r2SCAN+D3(BJ) predicts that Hf5Se9Te [P3m1] (+2% biaxial strain in the (0001) plane, other dimensions held) has a nearest-neighbor distance averaged over all atoms of 2.693 angstrom, a shortest bond length from Hf to its first coordination sphere of 2.657 angstrom and a longest Hf–X distance (X = first-shell neighbor) of 2.879 angstrom.

PBEsol+D3(BJ) gives monoclinic C7H7NO2Se4 [P2_1/c] (remark: doubtful) an effective mass of electrons of 3.33 m₀.